First-principles data

formula	space group	functional	remark	CuCNS–CuCNSe mixing energy (R3m endmembers as reference) [meV atom⁻¹]
Cu4C4N4SeS3	R3m	PBEsol+U	doubtful: it includes the strain energy of another functional's geometry	1.395